Simulation summary

## K₂CdF₂Br₂ [P4/mmm], on the lattice of K2CdF2I2
DFT-LDA results
me*: 0.50 m_e

## SnGeSe₂, 2D slab, +1.2% biaxial strain in its plane
rev-vdW-DF2 results
me*: 0.23 m_e

## Hf₃Ge₃N₈ [C2]
GGA-PBE results
me*: 0.66 m_e

## YInGa₂O₆ [P-3m1], +3% biaxial strain in the (0001) plane
LAK results
me*: 0.34 m_e

## GeSiN₂O [Cm], +2% biaxial strain in the (001) plane, other dimensions held
GGA-PBEsol results
me*: 0.44 m_e

## Bi2Te2Se, sheet, +0.8% biaxial strain in its plane
GGA-PBEsol results
me*: 0.09 m_e

## Ge₂SiN₄ [Cc], -3% uniaxial strain along [010]
r²SCAN results
me*: 0.32 m_e

## 2H-SiC [P63mc]
rSCAN results
me*: 0.35 m_e
experiment: SiC (phase not stated): electron mass 0.6 m_e (mean value)

## WSSe, 2D slab, +3.2% biaxial strain in its plane
GGA-PBEsol results
me*: 0.31 m_e

## YPaO₄ [I4₁/amd], +4.5% biaxial strain in the (001) plane, other dimensions held
r²SCAN results
me*: 2.55 m_e

## ScInN2 [P4/mmm], +1.5% uniaxial strain along [001]
WC results
me*: 0.11 m_e

## Cu₂O [Pn-3m], -1.2% biaxial strain in the (001) plane
GGA-PBEsol results
me*: 0.94 m_e
experiment: unstrained Cu2O (cuprite, Pn-3m): electron mass 0.99 m_e (polaron mass, uncorrected)

## In₄AlN₅ [C2/m], -2% biaxial strain in the (001) plane
GGA-PBEsol results
me*: 0.12 m_e

## TlNbS₃ [Pnma]
GGA-PBE results
me*: 0.65 m_e

## SrCaSn₂O₆ [Imm2]
DFT-LDA results
me*: 0.38 m_e

## CdZnSe₂ [P3m1]
PBEsol+D3(BJ)+SOC results
me*: 0.07 m_e

## BaGeBr₄ [P4/nmm]
rev-vdW-DF2 results
me*: 0.40 m_e

## W₃MoSe₈ [Imm2], +0.5% biaxial strain in the (001) plane
GFN1-xTB (tight binding) results
remark: doubtful
me*: 0.77 m_e

## Ba₁₀As₅ClBr₄ [R-3m]
AM05 results
me*: 0.42 m_e

## SnSi₇C₈ [P3m1], +2.4% biaxial strain in the (0001) plane
GGA-PBEsol results
me*: 0.37 m_e

## TiS₂ [I-42d], at 1.5 GPa
GFN1-xTB (tight binding) results
remark: doubtful: it relaxed to a cell whose proportions differ from the given one's by over 8%
me*: 2.50 m_e
experiment: TiS2 (C6, P-3m1): electron mass 1.5 m_e (single crystal, 9e+20 carriers per cm³, 298 K, n-type, Ti-rich)

## P4S5 [P21/m]
r²SCAN+D3(BJ) results
remark: doubtful
me*: 0.88 m_e

## InGaO₃ [R32]
revPBE results
me*: 0.15 m_e

## GeSe₂ [Ibam], on the lattice of SiSe2
DFT-LDA results
me*: 0.45 m_e

## BaPbSn₂O₆ [P4/mmm]
LAK results
me*: 0.26 m_e

## PbCdSeTe [R3m]
PBE+D3(BJ) results
me*: 0.40 m_e

## Li₄TeO₅ [P-1], -1.5% biaxial strain in the (010) plane
GGA-PBEsol results
me*: 0.67 m_e

## Mg6O5S [P2/m], -2.25% uniaxial strain along [010], other dimensions held
DFT-LDA results
me*: 0.31 m_e

## InGa₃Se₄ [P3m1], -1.5% biaxial strain in the (0001) plane, other dimensions held
r²SCAN results
remark: doubtful
me*: 0.13 m_e

## Rh2O3(II)-type In₂O₃, -2.4% uniaxial strain along [001]
GGA-PBEsol results
me*: 0.14 m_e
experiment: unstrained In2O3 (cubic, Ia-3): electron mass 0.3 m_e

## Y₄Sc₂InGaN₈ [Cm]
r²SCAN results
me*: 0.34 m_e

## SnSiN₂O [Cc]
GGA-PBEsol results
me*: 0.41 m_e